Computed values

RPBE//r2SCAN+rVV10 gives the reaction SiHCl3(g) → SiHCl2* + Cl* (dissociative adsorption; SiHCl2 goes to the Ge atom and Cl to the Si atom) at the two atoms of one dimer (bare Ge and bare Si) on Ge(001)-(2×1) with all other surface sites capped by H (in-plane supercell area 2.56 nm²) (remark: not checked against measurements) an adsorption energy before reaction (negative if bound) of 0.38 eV and a reaction energy relative to the separated reactants of -1.12 eV.
ωB97M-V//r2SCAN+rVV10 with a CCSD(T) cluster correction predicts that the etch step (*O)2SiF2 + H2O(g) → (*O)SiF2(OH) + *OH (H2O breaking the Si-O back bond; once the site has reacted with 1 HF) on OH-terminated a-SiO$_2$, 4.1 OH/nm² (four-coordinate silicon site, initial bond distances 1.57 and 1.58 Å to fluorine, 1.59 and 1.61 Å to oxygen, 1.45 nm² cell) (remark: not checked against measurements; one patch of a glass that a learned potential made; one site of one small amorphous model; the surface is metastable, as it has a lower form) has an adsorption energy before reaction (negative if bound) of -0.67 eV and a reaction energy from the separated reactants to the product of -0.09 eV.
HSE06-D3(BJ)//r2SCAN+rVV10 with a ωB97M-V cluster correction gives the reaction Si2H6(g) → Si2H5* + H* (dissociative adsorption) at the two atoms of one dimer (bare Ge and bare Ge) on Ge(001)-(2×1) with all other surface sites capped by H (in-plane supercell area 2.56 nm²) (remark: not checked against measurements) an adsorption energy before reaction (negative if bound) of -0.62 eV and a reaction energy relative to the separated reactants of -1.91 eV.
r2SCAN+rVV10 gives the reaction O-SiMe2(NMe2)* + H2O → O-SiMe2(OH)* + HNMe2 (co-reactant's ligand exchange; following O-H* + SiMe2(NMe2)2 → O-SiMe2(NMe2)* + HNMe2; the grafted Si is bonded to one O of the surface) on hydroxylated monoclinic HfO2(-111), with 2.3 terminal OH and 2.3 bridging OH per nm² (1.31 nm² cell) (remark: not checked against measurements) an adsorption energy before reaction (negative if bound) of -1.31 eV, a reaction energy from separated reactants to separated products of 0.39 eV, a reaction energy from separated reactants to separated products, best site found of -0.61 eV, a ΔE$_{rxn}$ from the separated reactants to the adsorbed products, prior to desorption of -1.12 eV and an energy required to desorb the gaseous product of 1.51 eV.
RPBE//r2SCAN+rVV10 gives the etch step NF3(g) → 3 F (each on 1 Ga) + N (on 1 N), which frees N2 (NF3 breaking its N-F bond) on bare GaN(10-10) (0.99 nm² cell) (remark: not checked against measurements) a reactant adsorption energy (negative if bound) of 0.17 eV and a reaction energy from separated reactants to product of -7.38 eV.
HSE06-D3(BJ)//r2SCAN+rVV10 gives the reaction Zn(C2H5)2(g) → ZnC2H5* + C2H5* (dissociative adsorption; ZnC2H5 goes to the P atom and C2H5 to the In atom) at two bonded surface atoms (bare In and bare P) on clean cation-polar (A) InP(111)-2×2 surface (in-plane supercell area 1.80 nm²) (remark: not checked against measurements) an adsorption energy before reaction (negative if bound) of -0.88 eV and a reaction energy relative to the separated reactants of -2.36 eV.
rev-vdW-DF2//r2SCAN+rVV10 predicts that the reaction O-InMe(dmp)* + H2O → O-In(OH)(dmp)* + CH4 (co-reactant's ligand exchange; following O-H* + InMe2(dmp) → O-InMe(dmp)* + CH4; the grafted In is bonded to two O of the surface; dmp = 3-dimethylaminopropyl) on amorphous InGaZnO4 with 6.9 OH per nm² (1.16 nm² cell) (remark: not checked against measurements; one patch of a glass that a learned potential made) has a reactant adsorption energy (negative if bound) of -0.77 eV, a reaction energy from separated reactants to separated products of -0.66 eV, an overall reaction energy at the most favourable site found (isolated reactants → isolated products) of -1.13 eV, an energy of the adsorbed products relative to the separated reactants, prior to desorption of -0.80 eV and a ΔE$_{des}$ (gaseous product) of 0.15 eV.
r2SCAN+rVV10 gives the reaction Hf(NMe2)4 → Hf(NMe2)3* + NMe2* (dissociative adsorption) on bare rutile TiO2(110) (in-plane supercell area 1.15 nm²) (remark: not checked against measurements; charge probably enters the slab's conduction band, so it's sensitive to the k-mesh and method; sensitive to the slab's thickness) an adsorption energy before reaction (negative if bound) of -2.67 eV.
rev-vdW-DF2//r2SCAN+rVV10 predicts that the reaction MgCp2 → Mg(C5H5)* + C5H5* (dissociative adsorption) on bare Si(100)-p(2×2), buckled-dimer reconstruction (in-plane supercell area 1.18 nm²) (remark: not checked against measurements) has an adsorption energy before reaction (negative if bound) of -1.01 eV, a reaction energy relative to the separated reactants of -1.47 eV and an energy change from the separated reactants to the product, at the best site located of -2.01 eV.
ωB97M-V//r2SCAN+rVV10 with a CCSD(T) cluster correction gives the reaction SiHCl(g) + H* → SiH2Cl* (insertion in a surface bond) at a surface Si atom on H-covered 4H-SiC(0001) (in-plane supercell area 0.98 nm²) (remark: not checked against measurements) an adsorption energy before reaction (negative if bound) of -0.32 eV and a reaction energy relative to the separated reactants of -1.91 eV.
rev-vdW-DF2//r2SCAN+rVV10 gives the reaction SiH3CH3(g) → SiH2CH3* + H* (dissociative adsorption; SiH2CH3 goes to the Sb atom and H to the Si atom) at the two atoms of one dimer (bare Si and bare Sb) on bare Si(001)-2×1 surface (in-plane supercell area 2.36 nm²) (remark: not checked against measurements) an adsorption energy before reaction (negative if bound) of -0.45 eV and a reaction energy relative to the separated reactants of -0.81 eV.
r2SCAN+rVV10 gives the etch step (*N)2(*NH)SiF + CH2F2(g) → (*N)2SiF2 + *NH(CH2F) (CH2F2 breaking the Si-N back bond (to *NH)) on Si$_3$N$_4$(0001) (β phase) covered by NH$_2$ at 6.0 per nm² and NH at 6.0 per nm² (1.50 nm² slab cell) (remark: not checked against measurements) an adsorption energy before reaction (negative if bound) of -0.29 eV.
r2SCAN+rVV10 predicts that the ligand transfer F* + BCl3 → Cl* + BFCl2, which hands Cl to a top Ga atom (originally bonded to 3 F and 2 O; already with 2 Cl in place of as many F) on fluorinated β-Ga$_2$O$_3$(010), θ(F) = 11.6 nm⁻² (1.37 nm² slab cell) (remark: not checked against measurements; the surface is metastable, as it has a lower form) has an adsorption energy before reaction (negative if bound) of -1.14 eV.
rev-vdW-DF2//r2SCAN+rVV10 gives the reaction SiH2Cl2(g) → SiH2Cl* + Cl* (dissociative adsorption; SiH2Cl goes to the Ge atom and Cl to the Si atom) at the two atoms of one dimer (bare Si and bare Ge) on otherwise hydrogen-covered Si$_{0.75}$Ge$_{0.25}$(001)-(2×1) surface, epitaxially strained to the Si lattice parameter (−1.0%) (in-plane supercell area 2.36 nm²) (remark: not checked against measurements; one random arrangement of the alloy) an adsorption energy before reaction (negative if bound) of -0.39 eV and a reaction energy relative to the separated reactants of -1.87 eV.
RPBE//r2SCAN+rVV10 gives the etch step NF3(g) → F (on 1 Mg) + NF2 (on 3 Mg and 1 O) (NF3 breaking its N-F bond) on unpassivated MgO(100) surface (A$_{cell}$ = 1.41 nm²) (remark: not checked against measurements) a reactant adsorption energy (negative if bound) of 0.15 eV and a reaction energy from separated reactants to product of -0.15 eV.
RPBE//r2SCAN+rVV10 gives the reaction Si2H6(g) → SiH3* + SiH3* (dissociative adsorption) at the two atoms of one dimer (bare Si and bare Si) on Si(001) 2×1 surface, H-terminated away from the reaction site, with one As atom immediately beneath the site (in-plane supercell area 2.36 nm²) (remark: not checked against measurements) an adsorption energy before reaction (negative if bound) of 0.36 eV and a reaction energy relative to the separated reactants of -1.05 eV.
rev-vdW-DF2//r2SCAN+rVV10 predicts that the ligand transfer F* + Si(CH3)4 → CH3* + SiF(CH3)3, which hands CH3 to a top Y atom (originally bonded to 3 O and 3 F) on fluorinated (111) facet of bixbyite Y$_2$O$_3$ carrying 3.1 F per square nanometre (1.94 nm² slab cell) (remark: not checked against measurements) has an adsorption energy before reaction (negative if bound) of -0.38 eV, a reaction energy from the separated reactants to the separated products of 1.39 eV, a ΔE$_{rxn}$ (separated reactants → adsorbed products, before desorption) of 0.50 eV and an E$_{des}$(product) of 0.89 eV.
r2SCAN+rVV10 predicts that the reaction BH3 → BH2* + H* (dissociative adsorption) on pristine Mo(110) surface (in-plane supercell area 1.12 nm²) (remark: not checked against measurements) has an adsorption energy before reaction (negative if bound) of -3.18 eV, a reaction energy relative to the separated reactants of -3.17 eV and an energy change from the separated reactants to the product, at the best site located of -3.49 eV.
rev-vdW-DF2//r2SCAN+rVV10 predicts that the reaction SiMe3(NMe2) → SiMe3* + NMe2* (dissociative adsorption) on pristine Cu(111) surface (in-plane supercell area 0.88 nm²) (remark: not checked against measurements) has an adsorption energy before reaction (negative if bound) of -0.66 eV and a reaction energy relative to the separated reactants of -0.04 eV.
ωB97M-V//r2SCAN+rVV10 predicts that the reaction O-H* + ZrCp(NMe2)3 → O-Zr(C5H5)(NMe2)2* + HNMe2 (first ligand exchange) on hydroxylated α-Al2O3(0001), with 15.3 bridging OH per nm² (1.37 nm² cell) (remark: not checked against measurements) has an adsorption energy before reaction (negative if bound) of -1.15 eV, a reaction energy from separated reactants to separated products of -0.84 eV, a reaction energy from separated reactants to separated products, best site found of -1.54 eV and a ΔE$_{rxn}$ from the separated reactants to the adsorbed products, prior to desorption of -0.47 eV.
rev-vdW-DF2//r2SCAN+rVV10 predicts that the etch step *AlF + HCl(g) → *AlF-Cl + H (on 1 N) (HCl splitting its H-Cl bond) on AlN(10$\bar{1}$0) with all outermost Al and N atoms singly capped by F and H respectively (A$_{cell}$ = 0.93 nm²) (remark: not checked against measurements) has a reactant adsorption energy (negative if bound) of -0.39 eV and a reaction energy from separated reactants to product of 0.66 eV.
rev-vdW-DF2//r2SCAN+rVV10 predicts that the reaction H2(g) + CH3* → H* + CH4(g) (exchange with a surface group; the molecule's H atom bonds to the surface group's C atom, and the rest of the molecule stays on the surface) at a surface Ga atom at the trench's edge on otherwise adsorbate-free β2(2×4) GaAs(001) (neighbouring As atom carrying H, lateral cell area 2.55 nm²) (remark: not checked against measurements) has an adsorption energy before reaction (negative if bound) of -0.06 eV, a reaction energy from separated reactants to separated products of -0.24 eV, a ΔE$_{rxn}$ from the separated reactants to the adsorbed products, prior to desorption of -0.41 eV and an energy required to desorb the gaseous product of 0.17 eV.
HSE06-D3(BJ)//r2SCAN+rVV10 gives the etch step CCl4(g) → CCl3 (near the surface, with no covalent bond to it) + Cl (on 1 Zr), where the CCl3 is held as a cation (CCl4 breaking its C-Cl bond) on bare monoclinic ZrO2(-111) (1.33 nm² cell) (remark: not checked against measurements) an adsorption energy before reaction (negative if bound) of -0.88 eV and a reaction energy from the separated reactants to the product of 0.31 eV.
r2SCAN+rVV10 gives the etch step COF2(g) → COF (on 1 O and 1 Zn) + F (on 2 Zn) (COF2 breaking its C-F bond) on wurtzite-phase ZnO (10$\bar{1}$0) surface without adsorbates (A$_{cell}$ = 1.34 nm²) (remark: not checked against measurements; the path starts from an adduct) a reactant adsorption energy (negative if bound) of -1.49 eV.